Simulation summary

formula	space group	case	method	remark	result
tungsten dinitride	Fd-3m	(001) plane strained biaxially by +2.4%	DD-r2SCANH	-	calculated minimum vertical band gap 1.156 eV
V2AlZn2	P1	-	HSE06	-	V/N 14.2 Å³ per atom
Li2MgHgF6	R3	-	HSE06	doubtful: it includes the strain energy of another functional's geometry	ΔE_f -2.75 eV/atom
Cu2GaBS4	I-4	-	r2SCAN	-	calculated minimum vertical band gap 2.196 eV